PET-OMat-S (machine-learned potential) predicts that the (010) surface of VPd5 [Cmmm] (11.4 Å film) has a surface energy σ of 1.4 J/m2.

HSE06 gives the (101) surface plane of V₈Sn intermetallic [I4/mmm] (11.5 Å film) (remark: doubtful: it includes the strain energy of another functional's geometry) a surface energy σ of 2.3 J/m2.

GGA-PBEsol gives the (110) surface plane of ScRuIn intermetallic [I4mm] (4.7 Å film) a surface energy σ of 1.5 J/m2.

PET-OMAD-S (machine-learned potential) gives the (100) surface plane of potassium sodium vanadium selenide (KNa₂VSe₄) [I-42m] (7.5 Å film) a surface energy σ of 0.2 J/m2.

PET-OMat-S (machine-learned potential) predicts that the (001) surface of MnAsSe [P21/c] (5.3 Å film) has a surface energy σ of 0.4 J/m2.

GGA-PBEsol predicts that the (100) surface plane of lead iron tantalum oxide (Pb₂FeTaO₆) [I4/m] (8.4 Å film) (remark: not the ground state) has a surface energy σ of 1.0 J/m2.

HSE06 predicts that the (100) surface plane of sodium silver chloride (NaAg₂Cl₃) [I4/mmm] (7.8 Å film) has a surface energy σ of 0.3 J/m2.

optB88-vdW predicts that the (11-20) surface plane of ordered Hg₀.₂₅Zn₀.₇₅Se [P3m1] (8.1 Å film) (remark: doubtful: it includes the strain energy of another functional's geometry) has a surface energy σ of 0.4 J/m2.